First-principles data

Calculations on Pnnm FeP2(010) on F-43m GaAs(110), fit 2 with r²SCAN+rVV10 with HSE06 band edges yield a VBM of FeP$_2$ relative to GaAs of -1.06 eV and a CBM of FeP$_2$ relative to GaAs of -0.752 eV.

With r²SCAN+rVV10 with HSE06 band edges, we obtain for Na$_2$S(111)/BaS$_3$(101) a VBM of Na$_2$S relative to BaS$_3$ of -0.129 eV and a CBM of Na$_2$S relative to BaS$_3$ of 1.01 eV.

Calculations on Cmcm CaSO4(001) on P63mc ZnO(10-10) with r²SCAN+rVV10 with HSE06 band edges yield a VBM of CaSO$_4$ relative to ZnO of -1.73 eV and a CBM of CaSO$_4$ relative to ZnO of 3.97 eV.

With r²SCAN+rVV10 with HSE06 band edges, we obtain for CdTe(100)/CaSc$_2$O$_4$(001), fit 2 a VBM of CdTe relative to CaSc$_2$O$_4$ of 1.96 eV and a CBM of CdTe relative to CaSc$_2$O$_4$ of -1.94 eV.

With r²SCAN+rVV10 with HSE06 band edges, we obtain for Ag$_3$PSe$_4$(010)/GaAs(111)A, fit 2 a VBM of Ag$_3$PSe$_4$ relative to GaAs of -0.792 eV and a CBM of Ag$_3$PSe$_4$ relative to GaAs of -0.770 eV.

With r²SCAN+rVV10 with HSE06 band edges, we obtain for CaZrO$_3$(010)/NaInSe$_2$(10-14) a VBM of CaZrO$_3$ relative to NaInSe$_2$ of -2.28 eV and a CBM of CaZrO$_3$ relative to NaInSe$_2$ of 1.57 eV.

With r²SCAN+rVV10 with HSE06 band edges, we obtain for MgH$_2$(110)/hexagonal MoTe$_2$(0001), fit 2 a VBM of MgH$_2$ relative to MoTe$_2$ of -2.10 eV and a CBM of MgH$_2$ relative to MoTe$_2$ of 1.58 eV.

With r²SCAN+rVV10 with HSE06 band edges, we obtain for P-4m2 InGaSb2(112) [zincblende (110)] on P63/mmc Sc2O2S(0001) a VBM of InGaSb$_2$ relative to Sc$_2$O$_2$S of 1.72 eV and a CBM of InGaSb$_2$ relative to Sc$_2$O$_2$S of -1.41 eV.

With r²SCAN+rVV10 with HSE06 band edges, we obtain for SiC(110) [F-43m]/K$_2$Se(110) a VBM of SiC relative to K$_2$Se of 0.325 eV and a CBM of SiC relative to K$_2$Se of -0.412 eV.

Calculations on Fm-3m CaF2(110) on Pmc21 AlGaN2(100) [wurtzite (11-20)] with r²SCAN+rVV10 with HSE06 band edges yield a VBM of CaF$_2$ relative to AlGaN$_2$ of -4.33 eV and a CBM of CaF$_2$ relative to AlGaN$_2$ of 0.769 eV.

With r²SCAN+rVV10 with HSE06 band edges, we obtain for ZnWO$_4$(010)/AlF$_3$(01-12) a VBM of ZnWO$_4$ relative to AlF$_3$ of 2.26 eV and a CBM of ZnWO$_4$ relative to AlF$_3$ of -4.14 eV.

With r²SCAN+rVV10 with HSE06 band edges, we obtain for Ba$_3$W$_2$O$_9$(01-12)/Cu$_2$O(110) a VBM of Ba$_3$W$_2$O$_9$ relative to Cu$_2$O of -2.75 eV and a CBM of Ba$_3$W$_2$O$_9$ relative to Cu$_2$O of 0.220 eV.

With r²SCAN+rVV10 with HSE06 band edges, we obtain for CaHI(001)/Si(100) a VBM of CaHI relative to Si of -1.26 eV and a CBM of CaHI relative to Si of 1.54 eV.

Calculations on tetragonal BaTiO$_3$(110)/NiFe$_2$O$_4$(100) [spinel (110)] with r²SCAN+rVV10 with HSE06 band edges yield a VBM of BaTiO$_3$ relative to NiFe$_2$O$_4$ of -0.890 eV and a CBM of BaTiO$_3$ relative to NiFe$_2$O$_4$ of -0.118 eV.

With r²SCAN+rVV10 with HSE06 band edges, we obtain for Ca$_3$Ti$_2$O$_7$(100)/SrWO$_4$(001) a VBM of Ca$_3$Ti$_2$O$_7$ relative to SrWO$_4$ of 1.44 eV and a CBM of Ca$_3$Ti$_2$O$_7$ relative to SrWO$_4$ of -0.479 eV.

With r²SCAN+rVV10 with HSE06 band edges, we obtain for SrBr$_2$(001)/ZnTe(100) a VBM of SrBr$_2$ relative to ZnTe of -2.42 eV and a CBM of SrBr$_2$ relative to ZnTe of 1.05 eV.